Task: estimate the r²SCAN+U result for ZnV3O7 in Pnma.
Answer: bulk modulus 81 GPa

Task: estimate the r²SCAN+U result for CaMnO(SeO3) in C2.
Answer: energy of formation -2.0 eV/atom